Calculated properties

Mg8Pd2Sn in Imm2, No. 44 | r²SCAN | lightness in the CIE L*a*b* color space 88 | CIELAB a* (+ red, − green) -3 | yellowness (b*) 0.00 | C*ab 3
Pd6CuZn in P4/mmm, No. 123 | r²SCAN | lightness in the CIE L*a*b* color space 84 | CIELAB a* (+ red, − green) 1 | yellowness (b*) 1 | C*ab 2
La2TiRh4Ge3 in P-4m2, No. 115 | r²SCAN | lightness in the CIE L*a*b* color space 76 | CIELAB a* (+ red, − green) -1 | yellowness (b*) 2 | C*ab 2
Ag5Ga2Sn in Immm, No. 71 | r²SCAN | lightness in the CIE L*a*b* color space 90 | CIELAB a* (+ red, − green) -1 | yellowness (b*) 1 | C*ab 1